DFT results

the aqueous cleavage of the Ti-O bond of Ti(OH)2F-OTi(OH)3 (a cluster model of TiO2) by F⁻, 3 further explicit waters, etchant at 1 mol/L, a path on which the metal first binds the new group; r²SCAN-D4/SMD//B3LYP-D4 (remark: this method missed its lab check; includes the metal's uptake of water; the metal may hold too few waters; forms with a further bridge, which can be much lower, were left out); Gibbs energy of the product complex relative to the separated reactants (25 °C): -12.9 kJ/mol